With LAK on r2SCAN geometries, we obtain for an In atom (bonded to 6 O at 2.14 to 2.34 Å) in amorphous InGaZnO4 (cooled at 3 K/ps) (defect-free, quenched sample 2) (remark: such values missed their lab check, which had only other elements; a learned potential made the glass) a ¹¹⁵In nuclear quadrupole coupling constant (C_Q) of 195 MHz.